formula & case & method & energy change on structural relaxation of the cation after vertical ionization [eV] \\
\hline
gaseous MgCp(OtBu) & name: (tert-butoxo)(cyclopentadienyl)magnesium & ωB97M-V//ωB97X-D3(BJ) & -0.37 \\